DFT results

cubic La-Au compound LaAu (Pm$\bar{3}$m, no. 221); DFT (LDA); density of electronic states g(E) within roughly 0.2 eV on either side of the Fermi level: 0.908 states/eV per atom; mean carrier speed at the Fermi energy: 5.921 10⁵ m/s